First-principles data

compound; space group; functional; electron mean free path at 300 K [nm]
SrCaNi2P2; P63/mmc; phonons alone in PBEsol, at 300 K; 8.3
La2CF; P-3m1; phonons alone in r2SCAN, at 300 K; 2.5
PtCuBe3Zn; R3m, No. 160; phonons alone in PBEsol, at 300 K; 8.7
LuCuZnIn; F-43m, No. 216; phonons alone in PBEsol, at 300 K; 13.0
BaPtSn3; I4mm, No. 107; phonons alone in PBEsol, at 300 K; 10.9
tetragonal WSi2; I4/mmm; phonons alone in PBEsol, at 300 K; 45.7
MgOsSi; P4/nmm, No. 129; phonons alone in PBEsol, at 300 K; 9.4
YSnGe; Cmcm, No. 63; phonons alone in PBEsol, at 300 K; 9.0
yttrium bismuthide (YBi); P63/mmc, No. 194; phonons alone in PBEsol, at 300 K; 22.8
Pa3HfCo4Sn4; P-43m, No. 215; phonons alone in r2SCAN, at 300 K; 3.6
SrIrSi3; I4mm, No. 107; phonons alone in PBEsol, at 300 K; 7.5
LiNiAlSi; F-43m; phonons alone in PBEsol, at 300 K; 14.5
B11 TiAu; P4/nmm; phonons alone in PBEsol, at 300 K; 9.2
TaW3B4; Pmm2; phonons alone in PBEsol, at 300 K; 7.9
SrLaOs2N4; I4/mmm, No. 139; phonons alone in PBEsol, at 300 K; 14.4
BaAu; Cmcm; phonons alone in PBEsol, at 300 K; 7.6